{"formula": "SSiTe", "sg": "#10", "xc": "DFT-LDA", "density of states within about 0.2 eV of the Fermi level [states/eV per atom]": 0.187}
{"formula": "FeRu5Si4", "sg": "#123", "xc": "mBEEF", "remark": "not the ground state; doubtful", "density of states within about 0.2 eV of the Fermi level [states/eV per atom]": 0.225}
{"formula": "Ni2PdRhSi2", "sg": "#99", "case": "at the lattice parameters of RhPdNi2Ge2", "xc": "BEEF-vdW", "density of states within about 0.2 eV of the Fermi level [states/eV per atom]": 0.383}
{"formula": "Al3Mn2Ru", "sg": "#123", "xc": "DFT-LDA", "density of states within about 0.2 eV of the Fermi level [states/eV per atom]": 0.800, "spin polarisation near the Fermi level [%]": -65.47, "largest spin moment on one atom [μB]": 1.923}
{"formula": "AuCu7", "sg": "#225", "xc": "HSE06 hybrid DFT", "density of states within about 0.2 eV of the Fermi level [states/eV per atom]": 0.231}
{"formula": "Ir7Ta", "sg": "#225", "xc": "rSCAN", "density of states within about 0.2 eV of the Fermi level [states/eV per atom]": 0.772}
{"formula": "AuPd", "sg": "#166", "xc": "WC", "density of states within about 0.2 eV of the Fermi level [states/eV per atom]": 0.726, "mean Fermi velocity [10⁵ m/s]": 4.751}
{"formula": "Si (elemental silicon)", "sg": "#221", "xc": "optB88-vdW", "density of states within about 0.2 eV of the Fermi level [states/eV per atom]": 0.454, "mean Fermi velocity [10⁵ m/s]": 12.89}
{"formula": "InNi6Zn", "sg": "#187", "case": "spin polarization neglected", "xc": "optPBE-vdW", "density of states within about 0.2 eV of the Fermi level [states/eV per atom]": 1.619}
{"formula": "MnB (manganese monoboride)", "sg": "#141", "case": "under 10 GPa", "xc": "DFT (PBEsol)", "density of states within about 0.2 eV of the Fermi level [states/eV per atom]": 0.734, "spin polarisation near the Fermi level [%]": 25.05, "largest spin moment on one atom [μB]": 1.395}
{"formula": "ordered LaHg3Si0.5Ge0.5", "sg": "#38", "xc": "r2SCAN meta-GGA", "density of states within about 0.2 eV of the Fermi level [states/eV per atom]": 0.300}
{"formula": "NbPSe", "sg": "#129", "case": "at the lattice parameters of UPSe", "xc": "HSE06 hybrid DFT", "density of states within about 0.2 eV of the Fermi level [states/eV per atom]": 0.382}